Computed values

r2SCAN+rVV10 predicts that a freestanding (110)-oriented monoclinic HfO2 (P21/c) thin film with a thickness of 8 cation layers (NH3 coverage of 3 per 38 Å² on each side) (remark: not checked against measurements; some molecules are loosely bound and turn easily; sensitive to the arrangement of H; the k-mesh can miss a band edge) has a mean IE of the two faces of 5.39 eV, an E_vac − E_CBM averaged over both faces of 0.89 eV and a calculated band gap (counting any surface states) of 4.51 eV.

r2SCAN+rVV10 predicts that a slab model of the orthorhombic Pca21 ZrO2 (011) surface (free-standing, 6 cation layers) (polarized along c, with F⁻ adsorbates on the positive surface and fluorine substituted for oxygen on the negative, each at a coverage of 1 per 38 Å²) (remark: the same calculation in HSE06 missed its lab check; the k-mesh can miss a band edge) has an ionization energy from the bulk VBM at the positive polar surface of 8.46 eV and an ionisation potential from the bulk valence band maximum at the negatively polarised face of 6.60 eV.

HSE06 on r2SCAN+rVV10 geometries predicts that a slab model of the orthorhombic Pca21 Hf0.5Zr0.5O2 (010) surface (free-standing, 4 cation layers) (polar axis c, Hf and Zr in alternate planes, in-plane lattice relaxed, with areas as cut, bare) (remark: not checked against measurements; the k-mesh can miss a band edge) has a mean IE of the two faces of 8.21 eV, an E_vac − E_CBM averaged over both faces of 3.04 eV and a calculated band gap (counting any surface states) of 5.17 eV.

one-shot HSE06 on r2SCAN+rVV10 orbitals and geometries gives an unsupported (001) thin film of brookite-phase TiO2 with 6 cation layers (1 oxygen per 50 Å² of each face exchanged for 2 fluorine apiece, indices for lattice parameters 9.2, 5.4 and 5.1 Å) (remark: not checked against measurements; the k-mesh can miss a band edge) a mean IE of the two faces of 8.45 eV.

r2SCAN+rVV10 gives a T-phase (P42/nmc) ZrO2 (101) film with 6 layers of metal ions and vacuum on both sides (indexed using lattice constants 3.6 × 3.6 × 5.2 Å, uncoated, 1 V_O and 2 Zr-site Al per lateral cell of 45 Å², dopants confined to the outermost cation plane) (remark: not checked against measurements; the k-mesh can miss a band edge) an ionization potential (IP) at the face nearest the dopants of 7.20 eV, an IP (far surface) of 7.12 eV, an electron affinity (EA) at the face closest to the dopants of 2.96 eV, an electron affinity E_ea of the film face away from the dopants of 2.88 eV and a calculated band gap (counting any surface states) of 4.24 eV.

one-shot HSE06 on r2SCAN+rVV10 orbitals and geometries predicts that a T-phase (P42/nmc) ZrO2 (101) film with 6 layers of metal ions and vacuum on both sides (orientation referred to a 3.6 Å × 3.6 Å × 5.2 Å cell, uncovered faces, each 45 Å² cell containing 1 Sr in place of central-layer Zr plus 1 O vacancy) (remark: not checked against measurements; the doped film is only metastable; the k-mesh can miss a band edge) has an ionisation potential referenced to the higher of the two faces' vacuum levels of 7.91 eV, an ionization potential (IP) at the face with the lower vacuum level of 7.76 eV, an electron affinity referenced to the higher of the slab's two vacuum levels of 2.34 eV, an electron affinity E_ea of the termination with the lower vacuum energy of 2.19 eV and a calculated band gap (counting any surface states) of 5.57 eV.

one-shot HSE06 on r2SCAN+rVV10 orbitals and geometries predicts that a T-phase (P42/nmc) HfO2 (101) film with 6 layers of metal ions and vacuum on both sides (indexed on a 3.6 × 3.6 × 5.2 Å cell, 1×2 cell, bare, doped with 2 Al for Hf and 1 O vacancy per 89 Å² cell, dopants in the outermost cation layer) (remark: not checked against measurements; the k-mesh can miss a band edge) has an ionization potential (IP) at the face nearest the dopants of 7.74 eV, an IP (far surface) of 7.88 eV, an electron affinity (EA) at the face closest to the dopants of 2.09 eV, an electron affinity E_ea of the film face away from the dopants of 2.23 eV and a calculated band gap (counting any surface states) of 5.65 eV.